Simulation summary

r2SCAN gives cubic LiSc3O4 (space group Pm-3m, no. 221) a phonon-limited resistivity at 300 K along the best direction in r2SCAN, with any correction for spin-orbit coupling of 14.93 μΩ cm.
r2SCAN gives WC-type VN (space group P-6m2, no. 187) a phonon-limited resistivity at 300 K along the best direction in r2SCAN, with any correction for spin-orbit coupling of 19.39 μΩ cm.